Calculated properties

HfB2 (space group P6/mmm), H migration by the interstitial mechanism, no tunneling, in the fastest direction, within the (001) plane
functional: PBEsol + harmonic transition-state theory on rescaled r2SCAN geometries and vibrations
remark: not checked against measurements
base-10 logarithm of the diffusivity D (m²/s) at 100 °C: -14.3
base-10 logarithm of the diffusivity D (m²/s) at 400 °C: -11.0
base-10 logarithm of the diffusivity D (m²/s) at 800 °C: -9.4
Arrhenius activation energy E$_{a}$ of diffusion at 400 °C: 0.55 eV
log₁₀[D₀/(m² s⁻¹)] at 400 °C: -6.8

hexagonal Re (space group P6$_{3}$/mmc), N$_{i}$ migration, in the direction of most rapid transport, [001]
functional: r2SCAN+rVV10 + harmonic transition-state theory on rescaled r2SCAN geometries and vibrations
remark: the same calculation in r2SCAN missed its lab check on diffusivities
base-10 logarithm of the diffusivity D (m²/s) at 100 °C: -32.7
base-10 logarithm of the diffusivity D (m²/s) at 400 °C: -20.4
base-10 logarithm of the diffusivity D (m²/s) at 800 °C: -14.7
Arrhenius activation energy E$_{a}$ of diffusion at 400 °C: 2.05 eV
log₁₀[D₀/(m² s⁻¹)] at 400 °C: -5.0

Ta4N5 (space group I4/m), F migration by the interstitial mechanism, on the way F takes a site of N and pushes that atom out, in the slowest direction, within the (001) plane
functional: PBEsol + harmonic transition-state theory on rescaled r2SCAN geometries and vibrations
remark: not checked against measurements; the barrier for three-dimensional diffusion is at rougher settings; one hop wasn't confirmed by a DFT saddle, so a barrier may be higher; most of the impurity would be trapped at vacancies, so a measured diffusivity would be lower
base-10 logarithm of the diffusivity D (m²/s) at 100 °C: -60.0
base-10 logarithm of the diffusivity D (m²/s) at 400 °C: -36.4
base-10 logarithm of the diffusivity D (m²/s) at 800 °C: -25.4
Arrhenius activation energy E$_{a}$ of diffusion at 400 °C: 3.93 eV
log₁₀[D₀/(m² s⁻¹)] at 400 °C: -7.0

hexagonal TaN (space group P$\bar{6}$2m), P$_{i}$ migration, P on the N site with that atom kicked out in the ground state, along the fastest diffusion direction, [001]
functional: PBEsol + harmonic transition-state theory on rescaled r2SCAN geometries and vibrations
remark: not checked against measurements; the small cell strains the interstitial, raising its energy; the small cell strains the saddle, raising its energy; one saddle of the network is mostly a move of host atoms, with an assumed prefactor; a lower path may have been missed; most of the impurity would be trapped at vacancies, so a measured diffusivity would be lower
base-10 logarithm of the diffusivity D (m²/s) at 100 °C: -70.2
base-10 logarithm of the diffusivity D (m²/s) at 400 °C: -42.2
base-10 logarithm of the diffusivity D (m²/s) at 800 °C: -29.2
Arrhenius activation energy E$_{a}$ of diffusion at 400 °C: 4.65 eV
log₁₀[D₀/(m² s⁻¹)] at 400 °C: -7.3

Ta2N (space group P-31m), C migration by the interstitial mechanism, at rest C takes a site of N and pushes that atom out, in the slowest direction, along [001]
functional: r2SCAN + harmonic transition-state theory
remark: not checked against measurements; the lowest interstitial has a host atom off its site, which may take a high barrier to reach; in the undisturbed crystal it would dissolve less, bind to vacancies more strongly and perhaps move faster; reaching this path from the most stable site may cost more
base-10 logarithm of the diffusivity D (m²/s) at 100 °C: -56.7
base-10 logarithm of the diffusivity D (m²/s) at 400 °C: -34.1
base-10 logarithm of the diffusivity D (m²/s) at 800 °C: -23.7
Arrhenius activation energy E$_{a}$ of diffusion at 400 °C: 3.74 eV
log₁₀[D₀/(m² s⁻¹)] at 400 °C: -6.1

hexagonal WC (space group P$\bar{6}$m2), Ar$_{i}$ migration, stable site: Ar in place of C, C pushed out, slowest path, close to isotropic
functional: r2SCAN + harmonic transition-state theory
remark: not checked against measurements; the small cell strains the interstitial, raising its energy; the small cell strains the saddle, raising its energy; most of the impurity would be trapped at vacancies, so a measured diffusivity would be lower
base-10 logarithm of the diffusivity D (m²/s) at 100 °C: -47.1
base-10 logarithm of the diffusivity D (m²/s) at 400 °C: -29.2
base-10 logarithm of the diffusivity D (m²/s) at 800 °C: -21.0
Arrhenius activation energy E$_{a}$ of diffusion at 400 °C: 2.96 eV
log₁₀[D₀/(m² s⁻¹)] at 400 °C: -7.0

one additional F atom incorporated in an amorphous Ru$_{80}$P$_{20}$ matrix, mean across supercells, quantum tunneling not included
functional: RPBE + harmonic transition-state theory on rescaled r2SCAN geometries and vibrations
remark: not checked against measurements; a most stable site has a host atom moved to another place, and a lower one may have been missed; leaves out a cell with no converged saddle; for H in metallic glasses such barriers are mostly above the measured ones; a learned potential made the glass; may be off by several orders of magnitude
lg(D/(m²·s⁻¹)) at 25 °C: -38.5
lg(D/(m²·s⁻¹)) at 100 °C: -32.2
lg(D/(m²·s⁻¹)) at 400 °C: -21.0

one additional N atom incorporated in an amorphous Ti$_{35}$Si$_{22}$N$_{43}$ matrix, mean across supercells, quantum tunneling not included
functional: PBEsol + harmonic transition-state theory on rescaled r2SCAN geometries and vibrations
remark: not checked against measurements; a most stable site has a host atom moved to another place, and a lower one may have been missed; exchange with the host's own atoms wasn't searched, and may be easier; for H in metallic glasses such barriers are mostly above the measured ones; a learned potential made the glass; may be off by several orders of magnitude
lg(D/(m²·s⁻¹)) at 25 °C: -44.4
lg(D/(m²·s⁻¹)) at 100 °C: -36.8
lg(D/(m²·s⁻¹)) at 400 °C: -23.3

cubic RhAl (space group Pm$\bar{3}$m), S$_{i}$ migration
functional: RPBE + harmonic transition-state theory on rescaled r2SCAN geometries and vibrations
remark: not checked against measurements; the small cell strains the interstitial, raising its energy; the small cell strains the saddle, raising its energy; most of the impurity would be trapped at vacancies, so a measured diffusivity would be lower
base-10 logarithm of the diffusivity D (m²/s) at 100 °C: -14.4
base-10 logarithm of the diffusivity D (m²/s) at 400 °C: -11.0
base-10 logarithm of the diffusivity D (m²/s) at 800 °C: -9.5
Arrhenius activation energy E$_{a}$ of diffusion at 400 °C: 0.55 eV
log₁₀[D₀/(m² s⁻¹)] at 400 °C: -6.9

cubic ZrN (space group Fm$\bar{3}$m), Br$_{i}$ migration, at the energy minimum Br displaces one N atom and sits on its lattice site
functional: r2SCAN+rVV10 + harmonic transition-state theory on rescaled r2SCAN geometries and vibrations
remark: not checked against measurements; the small cell strains the interstitial, raising its energy; the small cell strains the saddle, raising its energy; most of the impurity would be trapped at vacancies, so a measured diffusivity would be lower
base-10 logarithm of the diffusivity D (m²/s) at 100 °C: -46.0
base-10 logarithm of the diffusivity D (m²/s) at 400 °C: -28.7
base-10 logarithm of the diffusivity D (m²/s) at 800 °C: -20.7
Arrhenius activation energy E$_{a}$ of diffusion at 400 °C: 2.87 eV
log₁₀[D₀/(m² s⁻¹)] at 400 °C: -7.2

ZrB2 (space group P6/mmm), O migration by the interstitial mechanism, in the slowest direction, along [001]
functional: RPBE + harmonic transition-state theory on rescaled r2SCAN geometries and vibrations
remark: not checked against measurements
base-10 logarithm of the diffusivity D (m²/s) at 100 °C: -21.2
base-10 logarithm of the diffusivity D (m²/s) at 400 °C: -14.6
base-10 logarithm of the diffusivity D (m²/s) at 800 °C: -11.7
Arrhenius activation energy E$_{a}$ of diffusion at 400 °C: 1.09 eV
log₁₀[D₀/(m² s⁻¹)] at 400 °C: -6.4

cubic ZrC (space group Fm$\bar{3}$m), F$_{i}$ migration, at the energy minimum F displaces one C atom and sits on its lattice site
functional: RPBE + harmonic transition-state theory on rescaled r2SCAN geometries and vibrations
remark: not checked against measurements; most of the impurity would be trapped at vacancies, so a measured diffusivity would be lower; reaching this path from the most stable site may cost more
base-10 logarithm of the diffusivity D (m²/s) at 100 °C: -52.0
base-10 logarithm of the diffusivity D (m²/s) at 400 °C: -32.2
base-10 logarithm of the diffusivity D (m²/s) at 800 °C: -23.1
Arrhenius activation energy E$_{a}$ of diffusion at 400 °C: 3.28 eV
log₁₀[D₀/(m² s⁻¹)] at 400 °C: -7.7

orthorhombic TiSi$_{2}$ (space group Cmcm), Br$_{i}$ migration, Br replacing Si at rest, the Si atom expelled, D along [010] (slowest direction)
functional: RPBE + harmonic transition-state theory on rescaled r2SCAN geometries and vibrations
remark: not checked against measurements; the lowest interstitial has a host atom off its site, which may take a high barrier to reach; the small cell strains the saddle, raising its energy; the barrier for three-dimensional diffusion is at rougher settings; one hop wasn't confirmed by a DFT saddle, so a barrier may be higher; a lower path may have been missed; most of the impurity would be trapped at vacancies, so a measured diffusivity would be lower; reaching this path from the most stable site may cost more
base-10 logarithm of the diffusivity D (m²/s) at 100 °C: -32.0
base-10 logarithm of the diffusivity D (m²/s) at 400 °C: -20.8
base-10 logarithm of the diffusivity D (m²/s) at 800 °C: -15.7
Arrhenius activation energy E$_{a}$ of diffusion at 400 °C: 1.86 eV
log₁₀[D₀/(m² s⁻¹)] at 400 °C: -6.9

one additional H atom incorporated in an amorphous Ta$_{4}$N matrix, mean across supercells, quantum tunneling not included
functional: r2SCAN + harmonic transition-state theory
remark: not checked against measurements; for H in metallic glasses such barriers are mostly above the measured ones; a learned potential made the glass; may be off by several orders of magnitude
lg(D/(m²·s⁻¹)) at 25 °C: -18.2
lg(D/(m²·s⁻¹)) at 100 °C: -15.8
lg(D/(m²·s⁻¹)) at 400 °C: -11.7